{"compound": "Al3As2Sb", "space_group": "Imm2", "system": "Ge on the Sb site (Ge_Sb), 1 in 5", "method": "PBE+D3(BJ)", "remark": "doubtful: it includes the strain energy of another functional's geometry", "ΔE_sub [eV]": 0.89}
{"compound": "chalcopyrite BeGeP2", "system": "Al on the Be site (Al_Be), 1 in 8", "method": "MACE-MPA-0 (machine-learned potential)", "ΔE_sub [eV]": 0.05}